formula & symmetry & case & functional & remark & result \\
\hline
MgRh$_{2}$In & Fm-3m & - & r²SCAN & doubtful & mean carrier speed at the Fermi energy 7.337 10⁵ m/s \\
Pd$_{3}$Ag & Pm-3m & - & LDA & doubtful & mean carrier speed at the Fermi energy 3.042 10⁵ m/s \\
lanthanum dibromide (LaBr$_{2}$) & R3m & +1.2% biaxial strain parallel to (0001) & LDA & - & mean carrier speed at the Fermi energy 1.031 10⁵ m/s \\
Pt2GeSi & Cm & - & HSE & doubtful & mean carrier speed at the Fermi energy 12.27 10⁵ m/s \\
TiZnIn2 & P4/mmm & on the lattice of ScZnIn2 & rMS-RPBEl & doubtful & mean carrier speed at the Fermi energy 5.403 10⁵ m/s \\
TaPd$_{2}$Zn & P4/mmm & - & r²SCAN & doubtful & mean carrier speed at the Fermi energy 5.775 10⁵ m/s \\
PdIn & P63/mmc & - & r²SCAN & doubtful & mean carrier speed at the Fermi energy 8.993 10⁵ m/s \\
Sc$_{2}$TeS & R3m & +1% biaxial strain parallel to (11-20) & vdW-DF & - & mean carrier speed at the Fermi energy 2.409 10⁵ m/s; total energy per atom referenced to zero strain 2.079 meV atom⁻¹; average in-plane stress (tensile positive) 1.455 GPa \\
NiSn & P6$_{3}$/mmc & lattice parameters set to IrSn values & optB88-vdW & doubtful & mean carrier speed at the Fermi energy 5.141 10⁵ m/s \\
Sr$_{2}$NiCu & R3m & - & SCAN+rVV10 & doubtful & mean carrier speed at the Fermi energy 4.002 10⁵ m/s \\
nickel trialuminide (NiAl$_{3}$) & Pmmm & - & GGA-PBEsol & doubtful & mean carrier speed at the Fermi energy 7.398 10⁵ m/s \\
Mg2PdAg & P4/mmm & - & SCAN+rVV10 & doubtful & mean carrier speed at the Fermi energy 9.432 10⁵ m/s \\